{"formula": "amorphous In-Zn oxide (In:Zn = 1:2)", "case": "O atom (bonded to 2 In and 1 Zn; 2.79 Å from the defect) at an O vacancy (charge 0; the missing O was bonded to 2 In and 1 Zn; nearest metals In at 1.6 Å, Zn at 1.6 Å, In at 2.1 Å, Zn at 2.9 Å and Zn at 3.2 Å)", "xc": "r²SCAN", "remark": "not checked against measurements; a learned potential made the glass; with the core hole its sign may differ", "initial-state contribution to the O 1s binding energy shift from the average over O atoms in the defect-free film [eV]": 0.26, "ΔE_B(O 1s, initial state) with respect to the same site in the defect-free cell [eV]": -0.07}